Computed values

Task: estimate the WC result for Al5W in P6322.
Answer: N(E) within ~0.4 eV of E_F 0.175 states/eV per atom

Task: estimate the DFT-PBEsol result for C2SiW in P3m1 (under 8 GPa pressure).
Answer: N(E) within ~0.4 eV of E_F 0.324 states/eV per atom